## gaseous PMe2(NEt2), name: (diethylamino)dimethylphosphine
ωB97M-V//ωB97X-D3(BJ) results
change in the cation's energy on relaxing from the neutral's geometry: -0.96 eV